Computed values

Q: What does vdW-DF give for an O(F) center (site 4 of 6) in MgBi2F12 (P-1) (substituted fraction x = 1/24)?
A: The theoretical largest eigenvalue gap in the neighborhood of the Fermi level is 1.100 eV and the theoretical energy gap between occupied and unoccupied states is 1.100 eV.

Task: estimate the hybrid DFT (HSE06) result for a v(Y) (q = 0) center (site 3 of 3) in ordered Y3Sc0.5Al0.5N4 (R-3m) (supercell size: 48 atoms) (remark: doubtful: the moment doesn't fit the electron count, so bands are partly filled on this k-mesh).
Answer: theoretical largest eigenvalue gap in the neighborhood of the Fermi level 0.373 eV, theoretical energy gap between occupied and unoccupied states 0.000 eV, M_tot per cell 2 Bohr magnetons and maximum spin magnetic moment on a single atom 0.588 Bohr magnetons